First-principles data

At the DFT-PBEsol level, the (100) surface of Zr5CN4 (#12) (t_film = 14.0 Å) shows a mean distance to the nearest neighbour of 2.200 Å, a distance between the film's outermost nuclei of 12.72 Å and a shortest distance between two atoms of 2.044 Å.